compound, case, method, remark, ¹⁷O quadrupole coupling constant (C_Q) [MHz], EFG tensor asymmetry
a-InGaZnO4, "O atom (bonded to 2 In and 2 Zn; 3.27 Å from the defect) at an O vacancy (charge +2; the missing O was bonded to 2 In, 1 Ga and 1 Zn; nearest metals Ga at 2.1 Å, In at 2.4 Å, Zn at 2.6 Å, In at 2.8 Å and Zn at 3.2 Å)", DFT (r2SCAN), such values missed their lab check; a learned potential made the glass; includes a lasting rearrangement of the glass, 2.13, 0.73